Computed values

The Ir_Rh defect in tetragonal RhAl3 (P4_2/mnm, tetragonal) (substituted fraction x = 1/8) was studied in DFT (r2SCAN), where its density of states within about 0.4 eV of the Fermi level equals 0.199 states/eV per atom.
Within hybrid DFT (HSE06), orthorhombic Sc2AgZn (Pmma, orthorhombic) is found to have a density of states within about 0.4 eV of the Fermi level of 0.525 states/eV per atom.
Within rev-vdW-DF2, Ge substituting for Al (next to 6 Al, 2 Nb, 2 Ti and 2 W) in TiNbWAl5 (P4/mmm) (1 in 20) is found to have a density of states within about 0.4 eV of the Fermi level of 0.579 states/eV per atom.
Within SCAN+rVV10, the O_S defect in 1T-tantalum disulphide (5.56% O substitution) (remark: doubtful: the cells may differ in a second way, such as a distortion that only some of them made, so their differences needn't come from the stated change) is found to have a density of states within about 0.4 eV of the Fermi level of 0.358 states/eV per atom.
The Ni_Co defect (next to 8 Co and 4 Pt) in tetragonal Co5Pt2Pd (I4/mmm, tetragonal) (substituted fraction x = 1/20) was studied in r2SCAN+rVV10, where its density of states within about 0.4 eV of the Fermi level equals 0.855 states/eV per atom, its spin polarisation near the Fermi level equals -68.85 %, its net spin moment of the cell equals 43.44 μB and its largest spin moment on one atom equals 2.135 μB.
Within MGGAC, Y4Sb3Bi (I4/mmm) (remark: doubtful: the average over energy may be far from the value at the Fermi level itself, and can even change the other way) is found to have a density of states within about 0.4 eV of the Fermi level of 0.097 states/eV per atom.
tetragonal Ag12InAl3 (P4/mmm, tetragonal) was studied in TM (remark: doubtful), where its density of states within about 0.4 eV of the Fermi level equals 0.324 states/eV per atom.
Within DFT (PBEsol), a neutral Pt vacancy in IrPtSi (F-43m) (48-atom cell) is found to have a density of states within about 0.4 eV of the Fermi level of 0.362 states/eV per atom.
Mn substituting for Co in Fe2CoGe (F-43m) (1 in 8) was studied in DFT (PBEsol), where its density of states within about 0.4 eV of the Fermi level equals 0.690 states/eV per atom, its spin polarisation near the Fermi level equals 4.49 %, its net spin moment of the cell equals 38.24 μB and its largest spin moment on one atom equals 2.680 μB.
The V_S^{0} defect in a sheet of ruthenium monosulfide (RuS) (calculated in a cell of 36 atoms) was studied in r2SCAN+SOC, where its density of states within about 0.4 eV of the Fermi level equals 0.492 states/eV per atom.
Sn4C2AsSe (Amm2) was studied in DFT (PBEsol), where its density of states within about 0.4 eV of the Fermi level equals 0.281 states/eV per atom.
Within DFT-LDA, hexagonal NpIrSn (P-62m, hexagonal) is found to have a density of states within about 0.4 eV of the Fermi level of 2.225 states/eV per atom, a spin polarisation near the Fermi level of 83.12 % and a largest spin moment on one atom of 3.216 μB.